According to r2SCAN, the 193Ir Mössbauer spectrum of Ni2IrZn (space group Pmm2) has an isomer shift (IS) at the Ir site relative to Ir metal of 0.78 mm/s.
According to r²SCAN+rVV10, EuIn2P2 (space group P63/mmc) has a modulus of rigidity of 37.1 GPa, an E-modulus of 92.5 GPa, a ν of 0.25, a theoretical density of 5.84 g/cm3, a hydrostatic bulk modulus of 60.6 GPa and a universal anisotropy of 0.03. In experiments on it, the density is 5.799 g/cm³ (hexagonal, single crystal, 90 K, X-ray density from lattice parameters).
At the r2SCAN level, KBaRhO3 (space group C2/m) shows a mean K Bader volume of 19.2 Å^3, a mean Ba Bader volume of 24.0 Å^3, a mean Rh Bader volume of 17.4 Å^3 and a mean O Bader volume of 14.8 Å^3.
According to r²SCAN+U+rVV10, KCdCo$_2$Cl$_8$ (space group P$\bar{1}$, no. 2) has an electron m* at 11° relative to the c axis of 9.4 m₀, a conduction-band effective mass 2° off the bc-plane normal of 16 m₀ and a conduction-band effective mass 27° off the ac-plane normal of 24 m₀.